Li8TaNb7O24 [R3] / r²SCAN / average on-site force constant of Li: 48 N/m / average on-site force constant of Ta: 519 N/m / average on-site force constant of Nb: 509 N/m / average on-site force constant of O: 218 N/m
Ca2PdNbO6 [P21/m] / r²SCAN / average on-site force constant of Ca: 120 N/m / average on-site force constant of Pd: 345 N/m / average on-site force constant of Nb: 429 N/m / average on-site force constant of O: 179 N/m
Y3(SeO3)4F [P63] / r²SCAN / average on-site force constant of Y: 222 N/m / average on-site force constant of Se: 569 N/m / average on-site force constant of O: 230 N/m / average on-site force constant of F: 108 N/m
CdTl4I6 [P4/mnc] / r2SCAN+rVV10 / average on-site force constant of Tl: 21 N/m / average on-site force constant of Cd: 53 N/m / average on-site force constant of I: 39 N/m
C4H7ON [P-1] / r2SCAN+rVV10 / average on-site force constant of C: 825 N/m / average on-site force constant of H: 230 N/m / average on-site force constant of O: 427 N/m / average on-site force constant of N: 795 N/m
CrSbTe [P213] / r²SCAN / average on-site force constant of Cr: 132 N/m / average on-site force constant of Sb: 117 N/m / average on-site force constant of Te: 117 N/m
Li2BaMnV2O8 [P-3] / r2SCAN+U / average on-site force constant of Li: 69 N/m / average on-site force constant of Ba: 90 N/m / average on-site force constant of Mn: 131 N/m / average on-site force constant of V: 806 N/m / average on-site force constant of O: 229 N/m
IrAlBr6 [C2] / r2SCAN+rVV10 / average on-site force constant of Al: 131 N/m / average on-site force constant of Ir: 328 N/m / average on-site force constant of Br: 107 N/m
Sr2Cu2ZnO2Se2 [I4/mmm] / r²SCAN / average on-site force constant of Sr: 101 N/m / average on-site force constant of Cu: 34 N/m / average on-site force constant of Zn: 146 N/m / average on-site force constant of O: 126 N/m / average on-site force constant of Se: 102 N/m
Ta7InO19 [P-6c2] / r²SCAN / average on-site force constant of In: 116 N/m / average on-site force constant of Ta: 496 N/m / average on-site force constant of O: 247 N/m
CsDyS2 [R-3m] / r2SCAN+rVV10 / average on-site force constant of Cs: 38 N/m / average on-site force constant of Dy: 133 N/m / average on-site force constant of S: 95 N/m
ZnTi(BO3)2 [P21/c] / r²SCAN / average on-site force constant of Zn: 117 N/m / average on-site force constant of Ti: 339 N/m / average on-site force constant of B: 589 N/m / average on-site force constant of O: 331 N/m
NdCsO2 [P6_3/mmc] / r²SCAN / average on-site force constant of Cs: 55 N/m / average on-site force constant of Nd: 187 N/m / average on-site force constant of O: 99 N/m
spinel magnesium manganese(III) oxide [I4_1/amd] / r2SCAN+U / average on-site force constant of Mg: 187 N/m / average on-site force constant of Mn: 333 N/m / average on-site force constant of O: 213 N/m
hafnium disulfate [Pnma] / r²SCAN / average on-site force constant of Hf: 361 N/m / average on-site force constant of S: 1259 N/m / average on-site force constant of O: 389 N/m
ordered Ba0.5Ca0.5S [R-3m] / r2SCAN+rVV10 / average on-site force constant of Ba: 86 N/m / average on-site force constant of Ca: 74 N/m / average on-site force constant of S: 77 N/m